{"formula": "NH2 on EtCp-precovered Ru(0001) (1.3 EtCp/nm²)", "case": "periodic surface cell of 1.59 square nanometres", "xc": "optB88-vdW//rev-vdW-DF2", "remark": "the same calculation in rev-vdW-DF2 missed its lab check on clean surfaces; the clean surface's cell may differ in width", "change in adsorbate binding energy from the clean surface (positive = weakened, negative = strengthened) [eV]": 0.10}
{"formula": "Mo(PhEt) adsorbed on Mo(110) precovered with 8.0 O per nm²", "case": "1.12 nm² cell, PhEt: ethylbenzene", "xc": "rev-vdW-DF2", "remark": "this method missed its lab check on clean surfaces; it binds differently on the clean surface", "change in adsorbate binding energy from the clean surface (positive = weakened, negative = strengthened) [eV]": 0.99}
{"formula": "NH3 adsorbed on the Rh(111) surface with 1.9 preadsorbed Cp ligands per nm²", "case": "periodic surface cell of 1.57 square nanometres", "xc": "optB88-vdW//rev-vdW-DF2", "remark": "the same calculation in rev-vdW-DF2 missed its lab check on clean surfaces; the clean surface's cell may differ in width", "change in adsorbate binding energy from the clean surface (positive = weakened, negative = strengthened) [eV]": 0.23}